Calculated properties

bare GaAs(111)A(2×2) slab, neutral P atom on As's site, surface cell area 1.66 nm² by r2SCAN+rVV10 (remark: this method missed its lab check) → segregation energy from the sixth atomic layer to the second atomic layer (a fourfold site) (negative if favourable) 0.13 eV, segregation energy from the sixth atomic layer to the second atomic layer (a threefold site) (negative if favourable) 0.20 eV, segregation energy from the sixth atomic layer to the fourth atomic layer (negative if favourable) 0.04 eV